First-principles data

- rhombohedral GaIn3O6 (R3), In_Ga⁰ center, 40 atoms per supercell: DFT (PBEsol) mean outward relaxation of the nearest neighbours around the defect 0.120 Å, displacement d_max of the most displaced host atom 0.153 Å
- cubic strontium hydride (SrH2) (Fm-3m), (110) facet, 10.4-Å-thick slab: DFT (PBEsol) (remark: doubtful: it includes the strain energy of another functional's geometry) surface formation energy 0.53 J m-2
- hexagonal strontium digallide (SrGa2) (P6/mmm), O_i⁰ center, 24 atoms per supercell: DFT (PBEsol) density of states within about 0.4 eV of the Fermi energy 0.418 states/eV per atom
- 2H-tungsten disulfide, two-dimensional structure, 2-layer: LDA (VWN) hole conductivity effective mass (directional harmonic mean) 1.008 m_0
- cubic cobalt (Co) (Fm-3m), (111) facet, 8.1-Å-thick slab: DFT (LDA) net spin moment 1.66 μB/atom
- rhombohedral B2NP (R3m): PET-OMat-S (machine-learned potential) elastic constant C44 184.2 GPa, Hill-averaged Poisson ratio 0.165, Vickers hardness HV from an empirical formula 28.16 GPa, isotropic aggregate VP 12.16 km/s, transverse sound velocity vt of the polycrystalline aggregate 7.705 km/s, Debye temperature derived from elastic moduli 1222 K
- W2S3O3 (Fmmm): HSEsol theoretical band gap Eg 0.00 eV
- Al2SeS (P-6m2), P substituting for S, 1 in 8: r²SCAN+D3(BJ) theoretical maximum bandgap in the neighbourhood of the Fermi energy 1.031 eV, theoretical energy of the lowest unoccupied state relative to the highest occupied state 0.000 eV
- IrCoAl2 (Fm-3m), (110) surface, 12.4 Å film: DFT (LDA) density of states within about 0.2 eV of the Fermi energy 0.412 states/eV per atom
- ScTlS2 (P63/mmc), (11-20) surface, 5.6 Å film: DFT (PBEsol) surface formation energy 0.70 J m-2
- monoclinic HfN2Zr (C2/m): revPBE density of states within about 0.4 eV of the Fermi energy 0.319 states/eV per atom
- Sr4HfZr3O12 (P4/m): DFT (PBE) theoretical band gap Eg 3.82 eV
- rhombohedral Al4CuRu (R-3m), V_Al⁰ center (10-fold site), 24-atom host supercell, chemical potentials taken from the elemental phases: DFT (PBEsol) defect formation energy 2.65 eV
- AlIn3P4 (P-43m), neutral Al-on-P antisite, 32-atom cell: DFT (PBE) mean outward relaxation of the nearest neighbours around the defect 0.093 Å, displacement d_max of the most displaced host atom 0.207 Å
- tetragonal Al2CoNi (P4/mmm): DFT (PBE) unit-cell edge length a 2.889 Å, unit-cell edge length c 5.701 Å
- cubic GeSi2SnTa12 (Fm-3): DFT (r2SCAN) heat of formation -0.20 eV/atom